Relaxed structures from a DFT study of Li on Ga's site at the threading edge (a-type) dislocation in GaN (P63mc)

They can include metastable forms and reference structures, such as a clean host or a free molecule. Learned potentials proposed many of the starting structures, and made any amorphous part.

The defect in the perfect supercell (Ga335LiN336, charge -1, net moment 1 μB), relaxed in r2SCAN:
672
Lattice="17.5099 -19.2996 0 20.6935 19.2996 0 0 0 10.3674" pbc="T T T"
N 15.91 -14.694 1.94
N 19.111 -14.693 1.94
N 22.29 -14.702 1.944
N 11.14 -11.946 1.947
N 14.32 -11.941 1.946
N 17.51 -11.944 1.943
N 20.7 -11.94 1.946
N 23.881 -11.945 1.948
N 9.55 -9.189 1.948
N 12.732 -9.187 1.948
N 15.918 -9.188 1.947
N 19.103 -9.188 1.947
N 22.289 -9.186 1.948
N 25.471 -9.189 1.949
N 7.959 -6.433 1.949
N 11.142 -6.432 1.949
N 14.326 -6.432 1.949
N 17.51 -6.432 1.949
N 20.694 -6.432 1.949
N 23.879 -6.431 1.95
N 27.062 -6.433 1.95
N 30.244 -6.434 1.949
N 6.368 -3.678 1.947
N 9.551 -3.676 1.949
N 12.735 -3.676 1.949
N 15.919 -3.676 1.95
N 19.102 -3.676 1.95
N 25.469 -3.676 1.95
N 28.652 -3.676 1.949
N 31.835 -3.678 1.948
N 1.597 -0.932 1.941
N 4.778 -0.92 1.943
N 7.961 -0.919 1.947
N 11.144 -0.919 1.949
N 27.06 -0.919 1.949
N 30.242 -0.919 1.948
N 33.426 -0.92 1.943
N 36.606 -0.933 1.941
N 3.198 1.84 1.941
N 6.377 1.841 1.947
N 9.556 1.839 1.949
N 12.737 1.838 1.95
N 25.467 1.838 1.95
N 28.648 1.839 1.948
N 31.827 1.84 1.946
N 35.005 1.84 1.941
N 7.963 4.597 1.948
N 11.145 4.595 1.949
N 23.876 4.594 1.95
N 27.059 4.595 1.949
N 30.241 4.596 1.948
N 33.424 4.598 1.944
N 9.553 7.353 1.949
N 12.736 7.352 1.95
N 22.285 7.351 1.95
N 25.468 7.351 1.949
N 28.651 7.352 1.949
N 11.144 10.11 1.95
N 14.326 10.107 1.95
N 17.51 10.107 1.949
N 20.693 10.106 1.949
N 23.877 10.107 1.949
N 27.06 10.108 1.949
N 15.917 12.862 1.948
N 19.102 12.862 1.948
N 22.285 12.862 1.948
N 25.47 12.862 1.948
N 17.508 15.614 1.946
N 20.694 15.618 1.945
N 23.88 15.614 1.946
N 22.286 -3.676 1.95
N 14.327 -0.919 1.95
N 17.51 -0.919 1.95
N 20.693 -0.919 1.95
N 23.877 -0.919 1.95
N 15.919 1.838 1.95
N 19.102 1.838 1.95
N 22.285 1.838 1.95
N 14.328 4.595 1.95
N 17.51 4.594 1.95
N 20.693 4.594 1.95
N 15.919 7.351 1.95
N 19.102 7.351 1.95
N 17.51 -17.463 2.15
Ga 14.329 -15.625 2.576
Ga 17.51 -15.581 2.568
Ga 20.691 -15.624 2.576
Ga 12.735 -12.868 2.584
Ga 15.915 -12.864 2.578
Ga 19.105 -12.864 2.578
Ga 22.285 -12.868 2.584
Ga 11.143 -10.11 2.586
Ga 14.325 -10.109 2.586
Ga 17.51 -10.113 2.583
Ga 20.695 -10.109 2.586
Ga 23.878 -10.11 2.587
Ga 27.061 -10.109 2.588
Ga 9.55 -7.352 2.587
Ga 12.733 -7.352 2.587
Ga 15.918 -7.354 2.587
Ga 19.102 -7.354 2.587
Ga 22.286 -7.352 2.588
Ga 25.47 -7.352 2.588
Ga 28.654 -7.352 2.588
Ga 4.775 -4.596 2.586
Ga 7.957 -4.594 2.587
Ga 11.141 -4.595 2.587
Ga 14.326 -4.596 2.588
Ga 17.51 -4.597 2.588
Ga 20.694 -4.596 2.588
Ga 23.878 -4.595 2.588
Ga 27.062 -4.594 2.588
Ga 30.247 -4.594 2.587
Ga 3.185 -1.843 2.579
Ga 6.364 -1.836 2.583
Ga 9.549 -1.837 2.587
Ga 12.734 -1.838 2.588
Ga 15.918 -1.839 2.588
Ga 19.102 -1.839 2.589
Ga 22.286 -1.839 2.589
Ga 25.47 -1.838 2.588
Ga 28.655 -1.837 2.587
Ga 31.84 -1.836 2.584
Ga 35.019 -1.843 2.579
Ga 1.629 0.897 2.57
Ga 4.78 0.921 2.579
Ga 7.96 0.92 2.586
Ga 11.143 0.919 2.588
Ga 14.326 0.918 2.589
Ga 17.51 0.918 2.589
Ga 20.694 0.918 2.589
Ga 23.877 0.919 2.589
Ga 27.061 0.919 2.588
Ga 30.244 0.92 2.586
Ga 33.423 0.921 2.579
Ga 36.574 0.897 2.569
Ga 6.366 3.677 2.584
Ga 9.55 3.676 2.587
Ga 12.734 3.676 2.588
Ga 15.918 3.676 2.589
Ga 19.102 3.676 2.589
Ga 22.286 3.676 2.589
Ga 25.469 3.676 2.588
Ga 28.653 3.677 2.587
Ga 31.838 3.677 2.584
Ga 7.959 6.433 2.587
Ga 11.143 6.433 2.588
Ga 14.326 6.433 2.588
Ga 17.51 6.433 2.589
Ga 20.694 6.433 2.588
Ga 23.877 6.433 2.588
Ga 27.061 6.433 2.587
Ga 30.245 6.433 2.586
Ga 12.735 9.19 2.588
Ga 15.919 9.19 2.588
Ga 19.102 9.19 2.588
Ga 22.285 9.19 2.588
Ga 25.469 9.19 2.588
Ga 28.653 9.19 2.587
Ga 14.327 11.947 2.588
Ga 17.511 11.948 2.587
Ga 20.694 11.948 2.587
Ga 23.877 11.948 2.587
Ga 27.061 11.947 2.587
Ga 15.919 14.703 2.586
Ga 19.103 14.705 2.584
Ga 22.284 14.705 2.584
Ga 20.694 17.464 2.576
N 14.324 -15.622 4.53
N 17.511 -15.617 4.532
N 20.697 -15.621 4.531
N 12.733 -12.865 4.537
N 15.917 -12.862 4.533
N 19.104 -12.862 4.534
N 22.288 -12.864 4.537
N 11.142 -10.108 4.54
N 14.325 -10.106 4.539
N 17.51 -10.108 4.538
N 20.695 -10.106 4.539
N 23.879 -10.108 4.54
N 27.062 -10.109 4.541
N 9.551 -7.352 4.54
N 12.734 -7.351 4.54
N 15.918 -7.351 4.54
N 19.102 -7.351 4.54
N 22.286 -7.35 4.541
N 25.47 -7.351 4.541
N 28.653 -7.352 4.541
N 4.777 -4.598 4.539
N 7.96 -4.595 4.54
N 11.143 -4.594 4.541
N 14.327 -4.594 4.541
N 17.51 -4.595 4.541
N 20.694 -4.594 4.542
N 23.878 -4.594 4.542
N 27.061 -4.595 4.541
N 30.244 -4.596 4.54
N 3.187 -1.841 4.534
N 6.369 -1.839 4.538
N 9.552 -1.838 4.54
N 12.735 -1.838 4.541
N 15.919 -1.838 4.542
N 19.102 -1.838 4.542
N 22.285 -1.838 4.542
N 25.469 -1.838 4.542
N 28.652 -1.838 4.54
N 31.835 -1.839 4.538
N 35.017 -1.842 4.534
N 1.598 0.916 4.534
N 4.78 0.918 4.534
N 7.962 0.919 4.539
N 11.145 0.919 4.541
N 14.327 0.919 4.542
N 17.51 0.919 4.542
N 20.693 0.919 4.542
N 23.876 0.919 4.542
N 27.059 0.919 4.541
N 30.241 0.919 4.539
N 33.424 0.918 4.534
N 36.606 0.916 4.533
N 6.37 3.677 4.538
N 9.553 3.677 4.54
N 12.736 3.676 4.542
N 15.919 3.676 4.542
N 19.102 3.675 4.542
N 22.285 3.675 4.542
N 25.468 3.676 4.542
N 28.651 3.676 4.54
N 31.834 3.677 4.537
N 7.961 6.434 4.54
N 11.144 6.433 4.541
N 14.327 6.433 4.542
N 17.51 6.432 4.542
N 20.693 6.432 4.542
N 23.877 6.432 4.542
N 27.06 6.433 4.541
N 30.243 6.434 4.54
N 12.735 9.19 4.542
N 15.918 9.189 4.542
N 19.102 9.189 4.541
N 22.285 9.189 4.541
N 25.469 9.189 4.541
N 28.652 9.19 4.541
N 14.326 11.946 4.541
N 17.51 11.945 4.54
N 20.694 11.945 4.54
N 23.877 11.946 4.54
N 27.061 11.946 4.54
N 15.917 14.702 4.539
N 19.102 14.702 4.538
N 22.286 14.702 4.537
N 20.694 17.458 4.531
Ga 17.51 -17.461 5.181
Ga 15.916 -14.705 5.176
Ga 19.104 -14.704 5.177
Ga 22.282 -14.706 5.176
Ga 17.51 -11.951 5.177
Ga 11.145 -11.949 5.178
Ga 14.328 -11.949 5.177
Ga 20.692 -11.949 5.177
Ga 23.876 -11.949 5.178
Ga 9.551 -9.191 5.179
Ga 12.735 -9.191 5.178
Ga 15.919 -9.193 5.178
Ga 19.101 -9.193 5.178
Ga 22.285 -9.191 5.179
Ga 25.469 -9.191 5.179
Ga 7.959 -6.432 5.179
Ga 11.142 -6.433 5.179
Ga 14.326 -6.434 5.179
Ga 17.51 -6.435 5.179
Ga 20.693 -6.435 5.179
Ga 23.878 -6.433 5.18
Ga 27.062 -6.433 5.18
Ga 30.246 -6.432 5.179
Ga 6.365 -3.674 5.178
Ga 9.549 -3.675 5.179
Ga 12.734 -3.677 5.18
Ga 15.918 -3.677 5.18
Ga 19.102 -3.677 5.18
Ga 22.286 -3.677 5.18
Ga 25.47 -3.676 5.18
Ga 28.654 -3.675 5.179
Ga 31.839 -3.674 5.178
Ga 1.591 -0.92 5.178
Ga 4.772 -0.917 5.177
Ga 7.956 -0.918 5.178
Ga 11.141 -0.919 5.179
Ga 14.326 -0.92 5.18
Ga 17.51 -0.92 5.181
Ga 20.694 -0.92 5.181
Ga 23.878 -0.919 5.18
Ga 27.063 -0.919 5.18
Ga 30.248 -0.918 5.178
Ga 33.432 -0.917 5.177
Ga 36.614 -0.921 5.177
Ga 3.185 1.841 5.178
Ga 6.365 1.838 5.177
Ga 9.55 1.838 5.179
Ga 12.734 1.838 5.18
Ga 15.918 1.838 5.181
Ga 19.102 1.838 5.181
Ga 22.286 1.838 5.181
Ga 25.47 1.838 5.18
Ga 28.654 1.838 5.179
Ga 31.839 1.838 5.177
Ga 35.019 1.84 5.177
Ga 7.957 4.595 5.178
Ga 11.142 4.595 5.18
Ga 14.326 4.595 5.181
Ga 17.51 4.595 5.181
Ga 20.694 4.595 5.181
Ga 23.878 4.595 5.18
Ga 27.062 4.595 5.179
Ga 30.247 4.594 5.178
Ga 33.431 4.593 5.176
Ga 9.55 7.352 5.179
Ga 12.734 7.352 5.18
Ga 15.918 7.352 5.18
Ga 19.102 7.352 5.18
Ga 22.286 7.353 5.18
Ga 25.47 7.352 5.18
Ga 28.654 7.352 5.179
Ga 11.143 10.11 5.18
Ga 14.327 10.11 5.18
Ga 17.51 10.11 5.18
Ga 20.694 10.11 5.179
Ga 23.877 10.11 5.179
Ga 27.061 10.109 5.179
Ga 15.919 12.867 5.179
Ga 19.102 12.869 5.178
Ga 22.285 12.869 5.178
Ga 25.469 12.867 5.179
Ga 17.511 15.626 5.177
Ga 20.694 15.627 5.176
Ga 23.876 15.626 5.177
N 17.51 -17.461 7.124
N 15.914 -14.702 7.119
N 19.107 -14.701 7.12
N 22.289 -14.702 7.128
N 11.141 -11.946 7.131
N 14.324 -11.944 7.128
N 17.51 -11.947 7.129
N 20.696 -11.944 7.129
N 23.88 -11.945 7.131
N 9.55 -9.189 7.132
N 12.733 -9.188 7.131
N 15.918 -9.189 7.131
N 19.102 -9.189 7.131
N 22.287 -9.188 7.132
N 25.471 -9.189 7.133
N 7.959 -6.433 7.132
N 11.142 -6.432 7.132
N 14.326 -6.432 7.133
N 17.51 -6.432 7.133
N 20.694 -6.432 7.133
N 23.878 -6.432 7.133
N 27.062 -6.433 7.133
N 30.245 -6.434 7.133
N 6.368 -3.676 7.131
N 9.551 -3.676 7.132
N 12.735 -3.676 7.133
N 15.919 -3.676 7.133
N 19.102 -3.676 7.134
N 22.286 -3.676 7.134
N 25.469 -3.676 7.133
N 28.653 -3.676 7.133
N 31.836 -3.677 7.131
N 1.592 -0.924 7.121
N 4.775 -0.919 7.129
N 7.96 -0.919 7.131
N 11.144 -0.919 7.133
N 14.327 -0.919 7.134
N 17.51 -0.919 7.134
N 20.694 -0.919 7.134
N 23.877 -0.919 7.134
N 27.06 -0.919 7.133
N 30.244 -0.919 7.131
N 33.428 -0.919 7.13
N 36.612 -0.923 7.12
N 3.188 1.841 7.121
N 6.371 1.839 7.129
N 9.554 1.839 7.132
N 12.736 1.838 7.133
N 15.919 1.838 7.134
N 19.102 1.838 7.134
N 22.285 1.837 7.134
N 25.467 1.838 7.133
N 28.65 1.838 7.132
N 31.833 1.839 7.129
N 35.016 1.841 7.12
N 7.962 4.596 7.131
N 11.145 4.595 7.133
N 14.327 4.595 7.134
N 17.51 4.594 7.134
N 20.693 4.594 7.134
N 23.876 4.595 7.133
N 27.059 4.595 7.133
N 30.242 4.596 7.131
N 33.425 4.597 7.128
N 9.553 7.353 7.133
N 12.736 7.352 7.133
N 15.919 7.351 7.134
N 19.102 7.351 7.134
N 22.285 7.351 7.133
N 25.468 7.351 7.133
N 28.651 7.352 7.132
N 11.144 10.11 7.133
N 14.327 10.108 7.133
N 17.51 10.107 7.133
N 20.693 10.107 7.133
N 23.877 10.108 7.133
N 27.06 10.108 7.132
N 15.918 12.864 7.132
N 19.101 12.863 7.131
N 22.286 12.863 7.131
N 25.469 12.864 7.132
N 17.509 15.62 7.129
N 20.694 15.619 7.128
N 23.878 15.62 7.129
Ga 14.332 -15.626 7.769
Ga 17.51 -15.626 7.806
Ga 20.689 -15.626 7.769
Ga 12.737 -12.868 7.769
Ga 15.918 -12.874 7.773
Ga 19.102 -12.874 7.774
Ga 22.284 -12.868 7.769
Ga 11.143 -10.11 7.77
Ga 14.326 -10.112 7.77
Ga 17.51 -10.115 7.77
Ga 20.694 -10.112 7.77
Ga 23.877 -10.11 7.771
Ga 27.061 -10.109 7.771
Ga 9.55 -7.352 7.771
Ga 12.734 -7.353 7.771
Ga 15.918 -7.355 7.771
Ga 19.102 -7.355 7.771
Ga 22.286 -7.353 7.771
Ga 25.47 -7.352 7.772
Ga 28.654 -7.352 7.772
Ga 4.773 -4.594 7.77
Ga 7.957 -4.594 7.771
Ga 11.141 -4.595 7.771
Ga 14.326 -4.596 7.772
Ga 17.51 -4.597 7.772
Ga 20.694 -4.596 7.772
Ga 23.878 -4.595 7.772
Ga 27.063 -4.594 7.772
Ga 30.247 -4.593 7.771
Ga 3.177 -1.834 7.774
Ga 6.362 -1.835 7.77
Ga 9.548 -1.837 7.771
Ga 12.733 -1.838 7.772
Ga 15.918 -1.839 7.772
Ga 19.102 -1.839 7.772
Ga 22.286 -1.839 7.772
Ga 25.471 -1.838 7.772
Ga 28.656 -1.837 7.771
Ga 31.842 -1.835 7.77
Ga 35.027 -1.833 7.774
Ga 1.588 0.922 7.807
Ga 4.768 0.923 7.774
Ga 7.956 0.92 7.77
Ga 11.142 0.919 7.771
Ga 14.326 0.918 7.772
Ga 17.51 0.918 7.773
Ga 20.694 0.918 7.773
Ga 23.878 0.919 7.772
Ga 27.062 0.919 7.771
Ga 30.247 0.92 7.77
Ga 33.435 0.923 7.774
Ga 36.615 0.922 7.807
Ga 6.365 3.676 7.769
Ga 9.55 3.676 7.771
Ga 12.734 3.676 7.772
Ga 15.918 3.676 7.772
Ga 19.102 3.676 7.773
Ga 22.286 3.676 7.772
Ga 25.47 3.676 7.772
Ga 28.654 3.676 7.771
Ga 31.839 3.676 7.769
Ga 7.958 6.433 7.77
Ga 11.143 6.433 7.771
Ga 14.326 6.433 7.772
Ga 17.51 6.433 7.772
Ga 20.694 6.433 7.772
Ga 23.877 6.433 7.772
Ga 27.061 6.433 7.771
Ga 30.246 6.433 7.77
Ga 12.735 9.19 7.772
Ga 15.919 9.191 7.772
Ga 19.102 9.191 7.772
Ga 22.285 9.191 7.771
Ga 25.469 9.191 7.771
Ga 28.653 9.19 7.771
Ga 14.327 11.948 7.771
Ga 17.511 11.948 7.771
Ga 20.694 11.949 7.77
Ga 23.877 11.948 7.771
Ga 27.06 11.948 7.771
Ga 15.921 14.706 7.77
Ga 19.103 14.707 7.769
Ga 22.285 14.707 7.769
Ga 20.694 17.468 7.769
N 14.319 -15.619 9.719
N 20.702 -15.618 9.719
N 17.511 -15.539 9.706
N 12.729 -12.863 9.721
N 22.292 -12.862 9.722
N 15.904 -12.846 9.722
N 19.117 -12.845 9.722
N 11.14 -10.107 9.724
N 14.321 -10.1 9.722
N 17.51 -10.104 9.723
N 20.7 -10.099 9.723
N 23.881 -10.106 9.724
N 27.063 -10.108 9.725
N 9.551 -7.352 9.724
N 25.47 -7.351 9.725
N 28.653 -7.352 9.725
N 12.733 -7.348 9.724
N 15.918 -7.35 9.724
N 19.103 -7.35 9.724
N 22.288 -7.348 9.724
N 4.78 -4.604 9.723
N 7.96 -4.596 9.724
N 11.143 -4.594 9.724
N 14.327 -4.594 9.725
N 17.51 -4.594 9.725
N 20.694 -4.594 9.725
N 23.878 -4.593 9.725
N 27.061 -4.595 9.725
N 30.243 -4.597 9.724
N 3.194 -1.861 9.723
N 35.01 -1.86 9.722
N 6.371 -1.84 9.723
N 9.553 -1.838 9.724
N 12.736 -1.838 9.725
N 15.919 -1.838 9.726
N 19.102 -1.838 9.726
N 22.285 -1.838 9.726
N 25.468 -1.838 9.725
N 28.651 -1.839 9.724
N 31.833 -1.84 9.723
N 1.664 0.878 9.708
N 4.801 0.922 9.722
N 7.97 0.92 9.723
N 11.148 0.919 9.725
N 14.329 0.919 9.726
N 17.511 0.919 9.726
N 20.693 0.919 9.726
N 23.875 0.919 9.726
N 27.056 0.919 9.725
N 30.234 0.919 9.723
N 33.403 0.922 9.723
N 36.54 0.878 9.708
N 6.374 3.68 9.722
N 9.555 3.677 9.724
N 12.737 3.676 9.725
N 15.919 3.675 9.726
N 19.102 3.675 9.726
N 22.285 3.675 9.726
N 25.467 3.676 9.725
N 28.649 3.677 9.724
N 31.83 3.679 9.721
N 7.964 6.436 9.723
N 11.145 6.434 9.725
N 14.327 6.432 9.726
N 17.51 6.432 9.726
N 20.693 6.432 9.726
N 23.876 6.432 9.725
N 27.059 6.433 9.725
N 30.241 6.435 9.723
N 12.735 9.189 9.725
N 15.918 9.188 9.725
N 19.102 9.188 9.725
N 22.285 9.188 9.725
N 25.469 9.189 9.725
N 28.652 9.19 9.724
N 14.325 11.943 9.724
N 17.509 11.943 9.724
N 20.694 11.942 9.723
N 23.878 11.943 9.724
N 27.062 11.944 9.724
N 15.913 14.695 9.723
N 19.102 14.697 9.722
N 22.286 14.697 9.722
N 20.694 17.453 9.719
Li 17.511 -17.461 10.161
Ga 15.94 -14.718 10.341
Ga 19.08 -14.717 10.341
Ga 1.592 -0.894 10.342
Ga 36.613 -0.893 10.342
Ga 3.161 1.826 10.342
Ga 35.042 1.826 10.342
Ga 22.28 -14.707 10.356
Ga 17.51 -11.956 10.352
Ga 11.143 -11.948 10.361
Ga 14.324 -11.944 10.358
Ga 20.697 -11.944 10.359
Ga 23.878 -11.948 10.361
Ga 9.551 -9.19 10.362
Ga 12.733 -9.188 10.362
Ga 15.918 -9.193 10.36
Ga 19.102 -9.193 10.36
Ga 22.287 -9.188 10.362
Ga 25.47 -9.19 10.363
Ga 7.958 -6.433 10.362
Ga 11.141 -6.432 10.363
Ga 14.326 -6.434 10.363
Ga 17.51 -6.435 10.363
Ga 20.694 -6.434 10.363
Ga 23.878 -6.432 10.363
Ga 27.062 -6.433 10.363
Ga 30.246 -6.433 10.363
Ga 6.365 -3.675 10.36
Ga 9.549 -3.675 10.362
Ga 12.734 -3.676 10.363
Ga 15.918 -3.677 10.364
Ga 19.102 -3.677 10.364
Ga 22.286 -3.676 10.364
Ga 25.47 -3.676 10.364
Ga 28.654 -3.675 10.363
Ga 31.839 -3.675 10.36
Ga 4.768 -0.914 10.353
Ga 7.957 -0.917 10.36
Ga 11.142 -0.919 10.363
Ga 14.326 -0.92 10.364
Ga 17.51 -0.92 10.364
Ga 20.694 -0.92 10.364
Ga 23.878 -0.919 10.364
Ga 27.062 -0.919 10.363
Ga 30.247 -0.918 10.36
Ga 33.436 -0.915 10.353
Ga 6.371 1.839 10.359
Ga 9.553 1.838 10.362
Ga 12.736 1.838 10.364
Ga 15.918 1.838 10.364
Ga 19.102 1.838 10.364
Ga 22.285 1.838 10.364
Ga 25.468 1.838 10.364
Ga 28.65 1.839 10.362
Ga 31.832 1.839 10.359
Ga 7.959 4.596 10.361
Ga 11.143 4.595 10.363
Ga 14.327 4.595 10.364
Ga 17.51 4.595 10.364
Ga 20.694 4.595 10.364
Ga 23.877 4.595 10.364
Ga 27.061 4.595 10.363
Ga 30.245 4.596 10.361
Ga 33.434 4.592 10.356
Ga 9.552 7.353 10.363
Ga 12.735 7.352 10.364
Ga 15.918 7.352 10.364
Ga 19.102 7.352 10.364
Ga 22.286 7.352 10.364
Ga 25.469 7.352 10.363
Ga 28.653 7.352 10.362
Ga 11.143 10.11 10.363
Ga 14.326 10.108 10.363
Ga 17.51 10.109 10.363
Ga 20.694 10.109 10.363
Ga 23.877 10.109 10.363
Ga 27.061 10.108 10.363
Ga 15.918 12.864 10.362
Ga 19.103 12.867 10.361
Ga 22.285 12.867 10.361
Ga 25.47 12.864 10.362
Ga 17.509 15.62 10.359
Ga 20.694 15.63 10.357
Ga 23.879 15.62 10.359
